GaP, point defect P_i, in its lowest form at each charge
functional: HSE06
remark: it may have changed its form; a charge isn't stable at this strain; not checked against measurements
formation energy shift for q = 0 under +2% in-plane biaxial strain on (001), energetically preferred orientation: -399 meV